First-principles data

Within ωB97M-V//r2SCAN+rVV10, WF₆ on bare alpha-Al₂O₃(11̄02) (0.82 intact molecules per nm²) (remark: not checked against measurements; partly dissociated, with a bond stretched by over 18%; a bond of the surface opens) is found to have an adsorption energy, defined as E(adsorbate/surface) − E(surface) − E(free adsorbate) of -3.36 eV.
Within LAK on r2SCAN geometries, an O atom (bonded to 4 Zn; 3.83 Å from the defect) at interstitial H (charge -1; as a hydroxyl; nearest metals Zn at 2.3 Å, Zn at 2.5 Å, Zn at 2.8 Å, Zn at 3.0 Å and Zn at 3.4 Å) in amorphous Ga-Zn oxide (Ga:Zn = 1:5) (remark: such values missed their lab check; a learned potential made the glass; metals trap two of the electrons, and in HSE06 such forms are almost never as stable as charge +1; includes a lasting rearrangement of the glass) is found to have a ¹⁷O quadrupole coupling constant (C_Q) of -2.02 MHz.